Crystal  Space group  Case  Method  Workfunction [eV]  measured
C14 ZrAl2  P63/mmc  (10-10) surface, 9.1 Å film  r2SCAN meta-GGA  3.78  -
BiPdHf  I4mm  (1 1 0) face, 11.9 Å film  GGA-PBEsol  4.02  -
Ni3Sn2  Pnma  (001) surface, 4.1 Å film  GGA-PBE  4.49  -
PbZnSc2  P4/mmm  (1 1 0) face, 7.4 Å film  GGA-PBEsol  4.01  -
NbHfC2  P4/mmm  (1 1 0) face, 6.8 Å film  r2SCAN meta-GGA  3.33  -
RhZr2  I4/mcm  (1 0 1) face, 6.3 Å film  r2SCAN+SOC  3.81  -
MoP2  Cmc2_1  (0 1 0) face, 16.7 Å film  GGA-PBEsol  4.84  -
ZrTiSi4  F222  (110) surface, 8.6 Å film  RPBE  3.83  -
ordered W0.5Mo0.5  Cmme  (1 1 0) face, 9.0 Å film  GGA-PBEsol  4.19  -
TaS2  -  atomically thin sheet  GGA-PBE  6.02  -
HfNi  -  (001) film, about 10 Å thick  GGA-PBE  4.03  -
FeB-type HfSi  Pnma  (100) surface, 13.8 Å film  RPBE  2.16  -
Hg2Na  P6/mmm  (11-20) face, 10.3 Å film  GGA-PBEsol  3.70  -
Ti  Fm-3m  (1 1 1) face, 9.5 Å film  vdW-DF-cx  4.63  Ti (hcp, P63/mmc): work function = 4.17 eV (298.15 K)
NiNbSi  F-43m  (1 1 0) face, 4.0 Å film  r2SCAN meta-GGA  4.36  -
ordered In0.5Ga0.5P  R-3m  (11-20) face, 3.7 Å film  GGA-PBEsol  4.75  -